Calculated properties

Crystal & Symmetry & Case & experimental value & Theory & Remark & Result \\
\hline
BaSrHf₂O₆ & P4/mmm & [110] axis strained by +2%, remaining dimensions unchanged & - & PBE & doubtful: the cells may differ in a second way, such as a distortion that only some of them made, so their differences needn't come from the stated change & hole mass (harmonic mean over directions) 1.301 m_e; energy relative to the unstrained cell 3.870 meV/atom; uniaxial stress, positive in tension 5.678 GPa \\
Cd₃F₂Br₂Cl₂ & Fmmm & -0.5% [001] uniaxial strain & - & LDA & doubtful & hole mass (harmonic mean over directions) 0.650 m_e \\
Cd₅ZnSSe₅ & Cm & [010] axis strained by +2.4%, remaining dimensions unchanged & - & r2SCAN & - & hole mass (harmonic mean over directions) 0.284 m_e; energy relative to the unstrained cell 3.418 meV/atom; uniaxial stress, positive in tension 1.891 GPa \\
alpha-NaAlO₂ & - & +0.5% [11̄00] uniaxial strain & - & revPBE & doubtful & hole mass (harmonic mean over directions) 2.347 m_e \\
PbHgI₄ & P3m1 & - & - & PBE+D3(BJ) & - & hole mass (harmonic mean over directions) 0.855 m_e \\
Mg3Sc2N4 & C2/c & - & - & revTPSS & - & hole mass (harmonic mean over directions) 0.493 m_e \\
TiSiO₄ & Imm2 & at 7.5 GPa & - & PBE & doubtful & hole mass (harmonic mean over directions) 1.800 m_e \\
SrCaZrTiO₆ & P4̄2c & -1% [001] uniaxial strain & - & r2SCAN+D3(BJ)-ATM & doubtful & hole mass (harmonic mean over directions) 1.551 m_e \\
GaSe & - & 2D slab & - & PBE & doubtful & hole mass (harmonic mean over directions) 3.155 m_e \\
21R-SiC & - & [0001] axis strained by +1.5%, remaining dimensions unchanged & unstrained SiC (α, hexagonal, P63mc): hole mass = 1 m_e & PBE & - & hole mass (harmonic mean over directions) 0.687 m_e; energy relative to the unstrained cell 3.790 meV/atom; uniaxial stress, positive in tension 7.718 GPa \\
KScTi₂O₆ & Fm3̄m & - & - & LDA & - & hole mass (harmonic mean over directions) 0.978 m_e; shear modulus (Hill average) 109.5 GPa; Young's modulus (Hill average) 279.8 GPa; elastic constant C11 405.2 GPa; elastic constant C12 111.7 GPa \\
KGeI₃ & R3m & - & - & LDA & - & hole mass (harmonic mean over directions) 0.110 m_e \\